Relaxed structures from a DFT study of these cases:
- Nb in place of one Ir atom 0.3 Å below the Al/Ir-terminated IrAl(110) surface
- Nb in place of one Ir atom 2.3 Å below the Al/Ir-terminated IrAl(110) surface
- Nb in place of one Ir atom 4.4 Å below the Al/Ir-terminated IrAl(110) surface

They can include metastable forms, forms that only their symmetry keeps from distorting, and reference structures, such as a clean host or a free molecule. Many lattices were held, and may come from another functional. Learned potentials proposed many of the starting structures, and made any amorphous part.

A slab (24 Al, 23 Ir and 1 Nb atoms), relaxed in rev-vdW-DF2 with the first 16 atoms held:
48
Lattice="7.3646 0 0 -2.4549 6.9434 0 0 0 24.1" pbc="T T F"
Al 3.682 0 5.5
Ir 6.137 0.868 5.5
Al 1.227 1.736 5.5
Ir 3.682 2.604 5.5
Al -1.227 3.472 5.5
Ir 1.227 4.34 5.5
Al 3.682 5.207 5.5
Ir -1.227 6.075 5.5
Al 0 0 7.626
Ir 2.455 0.868 7.626
Al 4.91 1.736 7.626
Ir 0 2.604 7.626
Al 2.455 3.472 7.626
Ir 4.91 4.34 7.626
Al 0 5.207 7.626
Ir 2.455 6.075 7.626
Al 3.676 0.005 9.738
Al 1.234 1.731 9.738
Al -1.219 3.466 9.722
Al 3.674 5.214 9.722
Ir 6.137 0.868 9.757
Ir 3.682 2.604 9.76
Ir 1.228 4.34 9.757
Ir -1.227 6.076 9.76
Ir 0.008 2.598 11.847
Ir 4.91 4.339 11.822
Ir 2.447 6.082 11.847
Al 0.012 0.007 11.91
Ir 2.455 0.868 11.894
Al 4.898 1.729 11.91
Al 2.452 3.458 11.91
Al 0.002 5.221 11.91
Al 6.133 3.476 13.903
Al 3.688 5.205 13.903
Ir 6.138 0.869 13.971
Ir 3.706 2.637 14.011
Ir 1.228 4.341 13.971
Ir -1.25 6.043 14.011
Al 1.216 1.746 14.069
Al 1.241 6.936 14.069
Ir -0.271 2.8 16.012
Ir 2.73 5.885 16.013
Ir 2.456 0.871 16.055
Nb 4.913 4.344 16.229
Al 0.021 0.261 16.367
Al 4.892 1.483 16.366
Al 2.222 3.37 16.366
Al 0.239 5.314 16.366

A slab (24 Al, 23 Ir and 1 Nb atoms), relaxed in rev-vdW-DF2 with the first 16 atoms held:
48
Lattice="7.3646 0 0 -2.4549 6.9434 0 0 0 24.1" pbc="T T F"
Al 3.682 0 5.5
Ir 6.137 0.868 5.5
Al 1.227 1.736 5.5
Ir 3.682 2.604 5.5
Al -1.227 3.472 5.5
Ir 1.227 4.34 5.5
Al 3.682 5.207 5.5
Ir -1.227 6.075 5.5
Al 0 0 7.626
Ir 2.455 0.868 7.626
Al 4.91 1.736 7.626
Ir 0 2.604 7.626
Al 2.455 3.472 7.626
Ir 4.91 4.34 7.626
Al 0 5.207 7.626
Ir 2.455 6.075 7.626
Al 3.675 0.001 9.736
Al 1.231 1.729 9.736
Al 6.134 3.478 9.736
Al 3.69 5.207 9.736
Ir 6.133 0.871 9.755
Ir 3.682 2.604 9.755
Ir 1.232 4.336 9.755
Ir -1.227 6.075 9.767
Ir 0 2.603 11.835
Ir 2.455 6.074 11.835
Al 7.359 0.003 11.896
Ir 2.462 0.877 11.908
Al 4.878 1.757 11.896
Al 2.486 3.449 11.896
Ir 4.902 4.329 11.908
Al 0.005 5.203 11.896
Ir 6.044 0.933 13.939
Ir 1.32 4.273 13.939
Al 1.09 1.692 14.008
Al -1.091 3.513 14.009
Al 3.676 5.35 14.009
Ir -1.228 6.074 14.01
Al 1.233 6.799 14.009
Nb 3.682 2.603 14.442
Ir 2.534 0.978 15.991
Ir 4.832 4.228 15.991
Ir 0 2.603 16.091
Ir 2.455 6.075 16.091
Al 7.348 0.01 16.255
Al 0.016 5.195 16.255
Al 5.106 1.597 16.703
Al 2.259 3.61 16.703

A slab (24 Al, 23 Ir and 1 Nb atoms), relaxed in rev-vdW-DF2 with the first 16 atoms held:
48
Lattice="7.3646 0 0 -2.4549 6.9434 0 0 0 24.1" pbc="T T F"
Al 3.682 0 5.5
Ir 6.137 0.868 5.5
Al 1.227 1.736 5.5
Ir 3.682 2.604 5.5
Al -1.227 3.472 5.5
Ir 1.227 4.34 5.5
Al 3.682 5.207 5.5
Ir -1.227 6.075 5.5
Al 0 0 7.626
Ir 2.455 0.868 7.626
Al 4.91 1.736 7.626
Ir 0 2.604 7.626
Al 2.455 3.472 7.626
Ir 4.91 4.34 7.626
Al 0 5.207 7.626
Ir 2.455 6.075 7.626
Ir 6.137 0.866 9.746
Al 1.218 1.741 9.711
Ir 1.226 4.338 9.746
Al 1.236 6.936 9.711
Ir 3.681 2.602 9.768
Al 6.13 3.474 9.754
Al 3.687 5.202 9.754
Ir -1.228 6.074 9.768
Al 4.982 1.768 11.911
Ir 0.039 2.57 11.873
Al 2.462 3.55 11.911
Ir 4.907 4.335 11.9
Al -0.012 5.121 11.912
Ir 2.411 6.101 11.873
Al 4.833 6.903 11.912
Nb 2.452 0.864 11.978
Ir 6.132 0.862 14.009
Ir 3.673 2.59 13.959
Ir 1.224 4.332 14.009
Ir -1.226 6.076 13.96
Al 6.13 3.468 14.089
Al 3.682 5.199 14.089
Al 1.19 1.753 14.209
Al 1.257 6.913 14.209
Ir -0.054 2.631 16.128
Ir 4.905 4.331 16.102
Ir 2.5 6.033 16.128
Ir 2.45 0.859 16.16
Al 0.007 0.004 16.356
Al 4.893 1.716 16.355
Al 2.443 3.449 16.355
Al 0.003 5.214 16.356
